Calculated properties

monoclinic AgSr2As2 (No. 12); DFT-HSE06; calculated direct band gap 0.58 eV; calculated energy gap including spin-orbit interaction 0.18 eV; calculated direct gap Eg,dir with spin-orbit coupling included 0.59 eV